Calculated properties

Task: estimate the rev-vdW-DF2 result for the band of the antisymmetric C-H stretch of CH3 bonded to O (6 modes per cell) at the reacting site before the step O-Hf(OMe)3* + H2O → O-Hf(OH)(OMe)2* + MeOH (earlier: Hf(OMe)4 monomer binds at O-H and loses OMe as MeOH) on α-cristobalite SiO₂(101) with a single-silanol density of 4.9 nm⁻² (A_cell = 1.6 nm²) (remark: such values missed their lab check in r2SCAN+rVV10).
Answer: intensity-weighted average harmonic wavenumber 2975 1/cm